Calculated properties

CaLaTa4N8 in Amm2 | r2SCAN meta-GGA | mass density 9.94 g/cm3 | formation energy with respect to competing phases -4 meV atom⁻¹ | E<sub>coh</sub> per atom 6.85 eV atom⁻¹ | electronic density of states at the Fermi level N(E<sub>F</sub>) 0.07 per eV per atom
Li<sub>3</sub>Zn<sub>2</sub>FeO<sub>6</sub> in C2/m | r2SCAN+U | net magnetic moment μ 0.0 Bohr magnetons per atom
Sc3SiSb in P4/nmm | r2SCAN meta-GGA | net magnetic moment μ 0.0 Bohr magnetons per atom
Sc<sub>2</sub>VC<sub>2</sub> in P-3m1 | r2SCAN meta-GGA | compression modulus 125 GPa
Ba<sub>5</sub>O(PO<sub>4</sub>)<sub>3</sub> in P6<sub>3</sub>/m | r2SCAN meta-GGA | net magnetic moment μ 0.0 Bohr magnetons per atom
Al<sub>7</sub>Sb<sub>5</sub>Te<sub>3</sub> in R3m | r2SCAN+rVV10 | compression modulus 47 GPa
Ga<sub>7</sub>Ti<sub>8</sub>SbO<sub>28</sub> in P1 | HSE06 hybrid DFT | theoretical band-gap energy 3.8 eV
Ag<sub>2</sub>CdSn<sub>3</sub>Se<sub>2</sub>S<sub>6</sub> in R-3m | r2SCAN+rVV10 | mass density 5.30 g/cm3 | formation energy with respect to competing phases -10 meV atom⁻¹ | E<sub>coh</sub> per atom 3.48 eV atom⁻¹
LiSc<sub>2</sub>Ti<sub>2</sub>N<sub>5</sub> in P4<sub>1</sub> | GLLB-SC | theoretical GLLB-SC direct–fundamental gap difference 0.08 eV
CdGe<sub>3</sub>O<sub>7</sub> (001) surface in C2 | r2SCAN meta-GGA | E<sub>vac</sub> − E<sub>VBM</sub> 7.3 eV
CuAu<sub>7</sub> (116) surface in I4/mmm | r2SCAN meta-GGA | surface energy γ 1.0 J m-2
Co<sub>2</sub>GeSb<sub>3</sub> in Pm | r2SCAN meta-GGA (remark: the magnetic order is undecided) | net magnetic moment μ 0.0 Bohr magnetons per atom
Ba<sub>2</sub>NiIrO<sub>6</sub> in P-6m2 | r2SCAN+U | formation energy per atom -1.9 eV atom⁻¹
AlTaN2 in P63mc | r2SCAN meta-GGA | mass density 9.25 g/cm3 | formation energy with respect to competing phases 276 meV atom⁻¹ | E<sub>coh</sub> per atom 6.50 eV atom⁻¹
HfZn16 in Cmcm | r2SCAN meta-GGA | atomic volume 15 A^3/atom
AlPaBr<sub>6</sub>Cl<sub>2</sub> in P1 | r2SCAN meta-GGA | net magnetic moment μ 0.0 Bohr magnetons per atom